crystal, case, theory, remark, Bader charge of the attacked B [e], Bader charge of the leaving N [e], Bader charge of the molecule's Br [e], Bader charge of the transferred H [e]
amorphous SiBCN containing 8 atomic percent hydrogen (modeled as Si28B24N54C8H10), "reaction B-N + HBr → B-Br + H-N of one molecule with one B-N bond, at one 1.44 Å bond picked as typical, with the attacked B bonded to 2 N and 1 C, and the leaving N to 2 B and 1 Si at angles of 98° and 129° to the bond, at the transition state", r2SCAN+rVV10, the glass is a bond-switching model; the attacked bond doesn't fully break, 2.06, -2.19, -0.28, 0.26